Computed values

Within HSE06, an Ag dopant on an Au site in ordered Rb0.5K0.5AuS (space group Amm2, no. 38) (Ag doping level: 12.5%) is found to have a computed widest gap in the density of states around EF of 2.943 eV and a computed energy gap between occupied and unoccupied states of 2.943 eV.